wurtzite aluminum nitride, substitutional C impurity at the N site (C_N), 1E20 defects/cm3 of charge +5, C shifted off its lattice site (interstitial-like, adjacent vacancy), phonon scattering by carriers not included by PBEsol (partly with r2SCAN force constants) + T-matrix and Boltzmann transport (remark: the same calculation in r2SCAN missed its lab check on dopants that give free carriers; the defect's scattering is probably a little low) => lattice thermal conductivity perpendicular to the c axis at 300 K 85.2 W m-1 K-1, κ_ph(300 K) along c 83.3 W m-1 K-1
4H-silicon carbide, substitutional W impurity at the C site (W_C), 4H polytype, hexagonal C site, charge state +2, W relaxed off-center, resembling a vacancy-interstitial pair, free-carrier scattering neglected, defect concentration 1×10²⁰ cm⁻³, directionally averaged by PBEsol (partly with r2SCAN force constants) + T-matrix and Boltzmann transport (remark: the same calculation in r2SCAN missed its lab check on dopants that give free carriers; from a small supercell, whose images affect the defect strongly) => LTC at 300 K with the defect modelled solely by its mass difference ΔM 127 W m-1 K-1
wurtzite gallium(III) nitride (space group P6₃mc), substitutional Cu impurity at the Ga site (Cu_Ga), neutral defect with 2 unpaired electrons, concentration 1 × 10²⁰ cm⁻³ by r2SCAN + T-matrix and Boltzmann transport (remark: this method missed its lab check; leaves out scattering by the defect's spin or reorientation; rough, as its electronic state depends on the k-points) => lattice thermal conductivity perpendicular to the c axis at 300 K 114 W m-1 K-1, κ_ph(300 K) along c 125 W m-1 K-1